DFT results

Calculations on PaPt₅ (F4̄3m, No. 216) with r2SCAN yield a N_6d(E_F) of Pa in states/(eV·Pa atom) of 0.15, a N_5f(E_F) of Pa in states/(eV·Pa atom) of 0.56 and a N_5d(E_F) of Pt in states/(eV·Pt atom) of 0.26.